DFT results

reaction Ru(EtCp)(dmpd)(g) + 15 O2(g) → Ru(s) + 14 CO2(g) + 8 H2(g) + 2 H2O(g), dmpd: 2,4-dimethylpentadienyl / optB88-vdW//rev-vdW-DF2 (remark: this method missed its lab check, putting depositions too far uphill) / ΔE_elec of reaction: -59.43 eV / ΔrG at 200 °C, pi = 1 bar for every gas: -64.89 eV / ΔrG at 300 °C, pi = 1 bar for every gas: -65.80 eV / ΔrG at 400 °C, pi = 1 bar for every gas: -66.75 eV
the reaction TiI4(g) + 2 SiHCl3(g) + 4 H2(g) → TiSi2(s) + 6 HCl(g) + 4 HI(g) / r2SCAN+rVV10//rev-vdW-DF2 (remark: this method missed its lab check, putting depositions too far uphill) / ΔE_elec of reaction: 7.81 eV / ΔrG at 200 °C, pi = 1 bar for every gas: 5.67 eV / ΔrG at 300 °C, pi = 1 bar for every gas: 5.25 eV / ΔrG at 400 °C, pi = 1 bar for every gas: 4.84 eV
reaction Ni(tmeda)Cl2(g) + 3 Al(CH3)3(g) → NiAl(s) + 2 Al(CH3)2Cl(g) + tmeda(g) + 5 CH3(g), tmeda: tetramethylethylenediamine / RPBE//rev-vdW-DF2 (remark: this method missed its lab check, putting depositions too far uphill) / ΔE_elec of reaction: 5.09 eV / ΔrG at 200 °C, pi = 1 bar for every gas: 1.77 eV / ΔrG at 300 °C, pi = 1 bar for every gas: 1.18 eV / ΔrG at 400 °C, pi = 1 bar for every gas: 0.61 eV
reaction TiCpCl3(g) + 5 Al(C2H5)3(g) → Al3Ti(s) + AlCp(g) + AlCl3(g) + 15 C2H4(g) + 15/2 H2(g) / rev-vdW-DF2 (remark: this method missed its lab check, putting depositions too far uphill) / ΔE_elec of reaction: 14.25 eV / ΔrG at 200 °C, pi = 1 bar for every gas: 0.79 eV / ΔrG at 300 °C, pi = 1 bar for every gas: -1.56 eV / ΔrG at 400 °C, pi = 1 bar for every gas: -3.89 eV
reaction Ir(hfac)(CO)2(g) + 7/4 O2(g) → Ir(s) + CF3CHO(g) + 3/2 CF2O(g) + 3/2 CO2(g) + 2 CO(g), hfac: hexafluoroacetylacetonate / rev-vdW-DF2 (remark: this method missed its lab check, putting depositions too far uphill) / ΔE_elec of reaction: -5.24 eV / ΔrG at 200 °C, pi = 1 bar for every gas: -7.95 eV / ΔrG at 300 °C, pi = 1 bar for every gas: -8.47 eV / ΔrG at 400 °C, pi = 1 bar for every gas: -8.99 eV
PtF6(g) + 3 SiH(CH3)3(g) → Pt(s) + 3 SiF(CH3)3(g) + 3 HF(g) / rev-vdW-DF2 (remark: this method missed its lab check, putting depositions too far uphill) / ΔE_elec of reaction: -12.74 eV / ΔrG at 200 °C, pi = 1 bar for every gas: -13.86 eV / ΔrG at 300 °C, pi = 1 bar for every gas: -14.12 eV / ΔrG at 400 °C, pi = 1 bar for every gas: -14.39 eV
the reaction W(CH3)6(g) + 6 O2(g) → W(s) + 6 CO2(g) + 9 H2(g) / rev-vdW-DF2 (remark: this method missed its lab check, putting depositions too far uphill) / ΔE_elec of reaction: -24.44 eV / ΔrG at 200 °C, pi = 1 bar for every gas: -29.94 eV / ΔrG at 300 °C, pi = 1 bar for every gas: -30.81 eV / ΔrG at 400 °C, pi = 1 bar for every gas: -31.70 eV
the reaction 2 Mo((CH3)3CN)2(N(CH3)2)2(g) + 12 (CH3)3CNH2(g) → Mo2N(s) + 24 CH3CH2CH3(g) + 19/2 N2(g) / optB88-vdW//rev-vdW-DF2 (remark: this method missed its lab check, putting depositions too far uphill) / ΔE_elec of reaction: -5.04 eV / ΔrG at 200 °C, pi = 1 bar for every gas: -20.97 eV / ΔrG at 300 °C, pi = 1 bar for every gas: -23.95 eV / ΔrG at 400 °C, pi = 1 bar for every gas: -26.88 eV
reaction 40/13 ZrAl3(s) + Zr(N(CH3)2)4(g) → 17/13 Al4C3(s) + 4 AlN(s) + 53/13 ZrC(s) + 12 H2(g) / optB88-vdW//rev-vdW-DF2 (remark: this method missed its lab check, putting depositions too far uphill) / ΔE_elec of reaction: -12.06 eV / ΔrG at 200 °C, pi = 1 bar for every gas: -19.90 eV / ΔrG at 300 °C, pi = 1 bar for every gas: -20.97 eV / ΔrG at 400 °C, pi = 1 bar for every gas: -22.07 eV
conversion of MoCl5(g) + 5/6 Al(CH3)3(g) into Mo(s) + 5/6 AlCl3(g) + 5/2 CH3Cl(g) / rev-vdW-DF2 (remark: this method missed its lab check, putting depositions too far uphill) / ΔE_elec of reaction: -1.39 eV / ΔrG at 200 °C, pi = 1 bar for every gas: -2.06 eV / ΔrG at 300 °C, pi = 1 bar for every gas: -2.20 eV / ΔrG at 400 °C, pi = 1 bar for every gas: -2.34 eV
the reaction 5 Ni(dmap)2(g) + 3 AlI3(g) → Ni5Al3(s) + 5 Hdmap(g) + 5 CH3N(CH3)CH2C(CH3)O(g) + 9/2 I2(g), Hdmap: 1-dimethylamino-2-propanol, dmap: 1-dimethylamino-2-propoxide / rev-vdW-DF2 (remark: this method missed its lab check, putting depositions too far uphill) / ΔE_elec of reaction: 4.25 eV / ΔrG at 200 °C, pi = 1 bar for every gas: -2.66 eV / ΔrG at 300 °C, pi = 1 bar for every gas: -4.00 eV / ΔrG at 400 °C, pi = 1 bar for every gas: -5.33 eV
reaction Mo((CH3)3CN)2(N(CH3)2)2(g) + 4 SiH3Cl(g) → MoSi2(s) + (CH3)3CNH2(g) + CH3C(CH2)CH3(g) + 2 CH3NCH2(g) + 2 SiCl2(g) + 13/2 H2(g) + 1/2 N2(g) / rev-vdW-DF2 (remark: this method missed its lab check, putting depositions too far uphill) / ΔE_elec of reaction: 3.24 eV / ΔrG at 200 °C, pi = 1 bar for every gas: -2.42 eV / ΔrG at 300 °C, pi = 1 bar for every gas: -3.46 eV / ΔrG at 400 °C, pi = 1 bar for every gas: -4.52 eV
reaction HfCl4(g) + 4 SiH2Cl2(g) → HfSi2(s) + 2 SiCl2(g) + 8 HCl(g) / RPBE//rev-vdW-DF2 (remark: this method missed its lab check, putting depositions too far uphill) / ΔE_elec of reaction: 9.49 eV / ΔrG at 200 °C, pi = 1 bar for every gas: 6.20 eV / ΔrG at 300 °C, pi = 1 bar for every gas: 5.57 eV / ΔrG at 400 °C, pi = 1 bar for every gas: 4.93 eV
reaction 82/5 CuAl(s) + Cu(dmap)2(g) → 29/15 Cu9Al4(s) + 2/3 Al2O3(s) + 4/3 Al4C3(s) + 2 AlN(s) + 6 CH4(g), dmap: 1-dimethylamino-2-propoxide / r2SCAN+rVV10//rev-vdW-DF2 (remark: this method missed its lab check, putting depositions too far uphill) / ΔE_elec of reaction: -18.02 eV / ΔrG at 200 °C, pi = 1 bar for every gas: -21.56 eV / ΔrG at 300 °C, pi = 1 bar for every gas: -22.15 eV / ΔrG at 400 °C, pi = 1 bar for every gas: -22.75 eV
the reaction Co(acac)3(g) + 2 SiH4(g) → CoSi2(s) + 9/2 C2H2(g) + 6 CO(g) + 10 H2(g), acac: acetylacetonate / r2SCAN+rVV10//rev-vdW-DF2 (remark: this method missed its lab check, putting depositions too far uphill) / ΔE_elec of reaction: 21.21 eV / ΔrG at 200 °C, pi = 1 bar for every gas: 6.98 eV / ΔrG at 300 °C, pi = 1 bar for every gas: 4.48 eV / ΔrG at 400 °C, pi = 1 bar for every gas: 1.97 eV
the reaction Ni(CH2CHCH2)2(g) + 12 H2O2(g) → Ni(s) + 6 CO2(g) + 5 H2(g) + 12 H2O(g) / RPBE//rev-vdW-DF2 (remark: this method missed its lab check, putting depositions too far uphill) / ΔE_elec of reaction: -37.54 eV / ΔrG at 200 °C, pi = 1 bar for every gas: -44.51 eV / ΔrG at 300 °C, pi = 1 bar for every gas: -45.74 eV / ΔrG at 400 °C, pi = 1 bar for every gas: -46.96 eV